First-principles data

According to HSE, CaRu2Sb2 (space group I4/mmm) has a calculated band gap of 0.0 eV.